At the MACE-MPA-0 (machine-learned potential) level, ordered In0.75Ga0.25P0.25Sb0.75 (space group Pmm2) shows a min. optical phonon freq. at Γ (imag. as negative) of 41.41 1/cm.
At the SevenNet-0 (machine-learned potential) level, Hf2V (space group P-3m1) (+1% biaxial strain in the (0001) plane) (remark: doubtful: it relaxed to a cell whose proportions differ from the given one's by over 8%) shows a ΔE vs. the undeformed cell of 2.035 meV atom⁻¹ and a mean biaxial stress (tension positive) of 1.638 GPa.
At the PBE0@PBE level, a nanosheet of BiSbSTe2 (remark: doubtful) shows an IP of 5.96 eV.
According to DFT (r2SCAN), GaAl7As8 (space group P-4m2) (+1% biaxial strain in the (001) plane) has a ΔE vs. the undeformed cell of 1.681 meV atom⁻¹ and a mean biaxial stress (tension positive) of 1.165 GPa.